First-principles data

Formula  Space group  Method  Bulk modulus [GPa]
Mg2NF  I41/amd  r²SCAN  113
CoNb3S6  P6322  r²SCAN  86
Cu2MgSiSe4  Pmn21  r²SCAN+rVV10  68
Li₂Mo₄O₁₃ (lithium tetramolybdate)  No. 2  r²SCAN+U  56
Ba2HgS3  Pnma  r²SCAN  44
DyCrO₃ (dysprosium chromite)  No. 62  r²SCAN+U  211
GaCo₄Fe  No. 12  r²SCAN  180
CoTaSi  No. 62  r²SCAN  253